First-principles data

compound, space group, case, method, theoretical band-gap energy [eV]
YAuCuIn (110) surface, F-43m, t_film = 7.1 Å, GGA-PBEsol, 0.00
V3N2, R-3c, -, HSE, 0.00
CuCoS2, -, "(11-20)-cut slab, ≈12-Å-thick layer with the outermost Co substituted by Cd, indices in the ordered crystal's lattice basis", DFT-LDA, 0.00
TiTaWRu, P4mm, "(110) surface, 17.7 Å film", GGA-PBEsol, 0.00
W4Ni9 (10-11) surface, R-3m, t_film = 11.8 Å, HSE, 0.00
PbSn2Te3, Immm, -, HSE, 0.49
CsBaIrH6 (110) surface, F-43m, t_film = 11.7 Å, HSE, 3.82
FePtPdNi, I-4m2, -, HSE, 0.00